{"formula": "Si: the Si(001) surface with 2 Br and 2 Si added, structure 284c95", "xc": "r2SCAN", "energy from the start [eV]": -2.18}